Computed values

crystal	case	method	remark	reaction energy (from the separated reactants to the adsorbed products) [eV]
Mo(110) with a (2×1) overlayer of 0.5 ML O in threefold hollow sites	reaction Ru(tmm)(CO)3 → RuC6H6O2* + CO* (Ru(tmm)(CO)3 = tricarbonyl(trimethylenemethane)ruthenium) at a full inhibitor layer of butanethiol (bound by BuSH → C4H9S* + ½ H2; 5.0 per nm²), less one molecule per cell,, 1.82 nm² surface unit cell	optB88-vdW//r2SCAN+rVV10	not checked against measurements; the reference layer relaxed to a lower form	0.57